Simulation summary

According to PBEsol, NbTi2CN2 (Amm2) has a formation energy of -1.0 eV per atom.

According to PET-OMAD-S (machine-learned potential), Sr₂CuAg (P4/mmm, tetragonal) has a formation energy of -0.1 eV per atom.

According to PBEsol, Hf₄Ta₃WSi₄ (I4̄2m, tetragonal) has a formation energy of -0.7 eV per atom.

At the PBEsol level, MoRuAg (I4mm, tetragonal) shows a formation energy of 0.3 eV per atom.

According to r2SCAN, Ti4AuAg (Cmmm) has a formation energy of -0.2 eV per atom.

According to r2SCAN, Y₂ZrAs₃ (I4/mmm, tetragonal) (remark: doubtful) has a formation energy of -1.6 eV per atom.

At the HSE06 level, Cd₄TeO₃ (P4̄3m, cubic) (remark: doubtful: it includes the strain energy of another functional's geometry) shows a formation energy of -0.7 eV per atom.

At the PBEsol level, Ta₆CN₅ (R32, rhombohedral) shows a formation energy of -1.2 eV per atom.

At the r2SCAN level, CsLiMgTe2 (I-4m2) shows a formation energy of -1.3 eV per atom.

At the r2SCAN level, Sn4STe3 (R-3m) shows a formation energy of -0.3 eV per atom.

At the HSE06 level, Sr2SiO4 (I4/mmm) shows a formation energy of -2.9 eV per atom. When Sr2SiO4 (phase not stated) is measured, the formation enthalpy is -2304.5 kJ/mol (298 K).

According to r2SCAN-L, SrPtZnAl₂ (I4mm, tetragonal) has a formation energy of -0.7 eV per atom.